{"formula": "S–Se pair (neutral atoms, isolated)", "case": "lowest state found, head-on (180° c.m. scattering), c.m. energies", "xc": "scalar-relativistic PBE0", "remark": "not checked against measurements", "distance of closest approach (at 1000 eV) [Å]": 0.514, "distance of closest approach (at 3000 eV) [Å]": 0.3391}
{"formula": "amorphous InGaZnO₄ with one O atom replaced by N", "case": "where the host O had bonds of 1.89 Å to Ga, 1.95 Å to Zn and 2.12 Å to In", "xc": "HSE06 (relaxed in HSE06)", "remark": "a learned potential made the glass; not checked against measurements, and a related check on crystals missed; one site in one model; includes a lasting rearrangement of the glass", "transition level below conduction band (+1/0) [eV]": 0.96, "transition level above valence band (+1/-1) [eV]": 1.49, "transition level above valence band (+1/0) [eV]": 1.49}
{"formula": "MoF₂ adsorbed on Mo(110) with an O precoverage of 6.2 nm⁻²", "case": "surface cell area 1.12 nm²", "xc": "rev-vdW-DF2", "remark": "this method missed its lab check on clean surfaces; the layer rearranges into a higher form than its reference, and a lower one may exist", "formation energy (against Mo(s), HF(g) and H2(g)) [eV]": -0.95, "change in adsorption energy from the clean surface (positive if weaker) [eV]": 0.97}
{"formula": "amorphous form of Ga₂O₃", "case": "O atom (of those within 4 Å) whose 1s level changes most at an O vacancy (charge +2)", "xc": "r2SCAN ΔSCF", "remark": "not checked against measurements; a learned potential made the glass; some sites aren't minima in HSE06; some sites include a lasting rearrangement of the glass", "scatter (1σ) of the core-level O 1s binding-energy shift (over 16 sites) [eV]": 0.25}
{"formula": "cubic titanium nitride (TiN)", "sg": "Fm3̄m, No. 225", "case": "Na diffusion by exchange with a vacancy, on the Ti sublattice, in a pair with one Ti vacancy", "xc": "DFT (r2SCAN)", "Bader charge of Na (at the transition state) [e]": 0.80, "magnetic moment of Na (at the transition state) [μB]": 0.0, "relaxation volume (at the transition state) [Å³]": 4.9, "shortest Na-N distance (at the transition state) [Å]": 2.12, "shortest Na-Ti distance (at the transition state) [Å]": 2.33}
{"formula": "theta-copper dialuminide", "case": "Cu-site Mo", "xc": "RPBE", "remark": "not checked against measurements", "relaxation volume [Å³]": 8.7, "slope of the formation energy with tensile biaxial strain in the (001) plane [meV/%]": -82, "slope of the formation energy with tensile strain under uniaxial stress along [100] [meV/%]": -26}
{"formula": "gas-phase dissociation Rh(CO)(PMe3)⁻ → Rh(PMe3)⁻ + CO", "xc": "ωB97M-V//ωB97X-D3(BJ)", "remark": "not checked against measurements", "dissociation energy at 0 K [eV]": 2.43}
{"formula": "H-terminated Si(100)-(2×1) (one H per dimer atom)", "case": "N atom (in C9H24HfN3; bonded to 2 C and Hf; one of 3 alike) of the adsorbed product of the step Si-H* + Hf(NEtMe)4 → Si-Hf(NEtMe)3* + HNEtMe, adsorbate coverage of 0.85 per nm²", "xc": "PBEsol ΔSCF on r2SCAN+rVV10 geometries", "remark": "not checked against measurements; the product may have lower forms", "core-level N 1s binding-energy shift (relative to N bonded to 2 C and Hf in gaseous Hf(NEtMe)4) [eV]": -0.05}
{"formula": "H/Cu(111) at a coverage of 4.6 atoms/nm²", "case": "recoil ejection of H from the surface, T = 0 K, cell area A = 0.66 nm², E_recoil = 2.782 eV, outward and ⊥ surface, outermost H bound to 3 substrate Cu atoms, single trajectory", "xc": "r2SCAN molecular dynamics", "rise of the H (at 2.41 fs) [Å]": 0.54, "rise of the H (at 5.31 fs) [Å]": 1.06, "rise of the H (at 9.61 fs) [Å]": 1.58, "rise of the H (at 15.12 fs) [Å]": 2.01}
{"formula": "electron-induced dipolar dissociation of gaseous C₂F₅I into F⁻ and CF₃CFI⁺", "case": "parent molecule: pentafluoroiodoethane", "xc": "PBE0-D3(BJ)//ωB97X-D3(BJ)", "remark": "not checked against measurements", "thermochemical threshold energy at 0 K [eV]": 10.12}
{"formula": "Al(N(CH3)2)2(Me-amd) adsorbed on Al/Co-terminated CoAl(110)", "case": "Me-amd: N,N'-dimethylacetamidinate", "xc": "rev-vdW-DF2", "remark": "this method missed its lab check", "adsorption energy (negative if bound) [eV]": -2.21, "formation energy (against Al(s), CH4(g), NH3(g) and H2(g)) [eV]": 4.50}
{"formula": "Al self-diffusion along the coherent interface of Al(111) with Ti-terminated TiN(111)", "case": "near-coincidence 1:1 cell, rotated through 0°, TiN layer under -5.6% and -5.6% in-plane strain", "xc": "DFT (r2SCAN)", "remark": "this method missed its lab check; an idealized interface", "formation energy of the Al vacancy [eV]": 0.73}